First-principles data

Task: estimate the GFN1-xTB (tight binding) result for rock-salt AgCl (Fm-3m).
Answer: average electron effective mass 0.74 m_e
Experimentally, it has an electron mass of 0.43 m_e (polaron mass, cyclotron resonance).

Task: estimate the GGA-PBE result for a 2D sheet of platinum ditelluride (uniaxial Δa/a0 = +2.25% at fixed transverse dimensions, with a the shortest lattice vector) (remark: doubtful).
Answer: average electron effective mass 0.21 m_e

Task: estimate the TPSS result for CSiO4 (Imm2, #44).
Answer: average electron effective mass 0.69 m_e

Task: estimate the DFT-LDA result for BN (P-6m2) (-1.5% biaxial strain in the (0001) plane).
Answer: average electron effective mass 0.81 m_e

Q: What does rev-vdW-DF2 give for ordered GeS0.25Se0.5Te0.25 (Pm, #6) (remark: doubtful)?
A: The average electron effective mass is 0.25 m_e.

Task: estimate the RPBE result for InAl5N6 (P3m1, #156).
Answer: average electron effective mass 0.41 m_e

Task: estimate the GGA-PBE result for ordered HfSn0.5Si0.5O4 (Immm, #71).
Answer: average electron effective mass 0.37 m_e

Task: estimate the DFT-LDA result for ordered Hg0.25Zn0.75S (P3m1, #156) (under biaxial strain of +1.5% in the (0001) plane, other dimensions fixed).
Answer: average electron effective mass 0.09 m_e

Task: estimate the GGA-PBEsol result for ordered GaP0.2As0.8 (Cm, #8).
Answer: average electron effective mass 0.04 m_e

Task: estimate the GGA-PBEsol result for ordered Ga0.5Al1.5O3 (R3, #146).
Answer: average electron effective mass 0.38 m_e

Q: What does r²SCAN+D3(BJ) give for CsKTeCl6 (F-43m)?
A: The average electron effective mass is 0.67 m_e.

Q: What does GGA-PBEsol give for ScCu2InO4 (P-3m1, #164)?
A: The average electron effective mass is 0.49 m_e.